Computed values

r2SCAN+rVV10 run on amorphous In–O–Sn–Zn (31.4 at.% In, 59.5 at.% O, 3.2 at.% Sn and 5.9 at.% Zn) (remark: a learned potential made the glass) finished: mass density (ρ) = 6.82 g/cc